Calculated properties

When one H2 molecule in glassy SiO2 (one amorphous cell, at its Si7O7 ring bottleneck, nearest atom 2.05 Å from the center in the gas-free matrix, minimum penetrant–matrix distance H–O 2.40 Å) is calculated with PBE0-D3(BJ) on r²SCAN+rVV10 geometries (remark: not checked against measurements; a learned potential made the glass), the permeation barrier (highest point on the lowest-barrier path through the glass, relative to the free gas) is 0.26 eV and the diffusion activation energy ED (maximum along the most favourable pathway through the glass, measured from the most stable site) is 0.41 eV.